First-principles data

- initially clean W(110) surface with Cl at a coverage of 4.7 × 10¹⁴ cm⁻², recoil ejection of WCl from the surface, kick along the outward normal to the group WCl as a whole with ligands that it shared with its neighbours, which has 10 W-W, 1 W-Cl and 2 Cl-W bonds to the surface and whose W lies 1.83 Å below the highest atom, 0.85 nm² cell at 0 K, one trajectory after a recoil of 13.84 eV: r²SCAN molecular dynamics force pulling the WCl back (at 158.89 fs) 1.71 eV/Å, force pulling the WCl back (at 201.78 fs) 1.02 eV/Å, force pulling the WCl back (at 255.19 fs) 0.37 eV/Å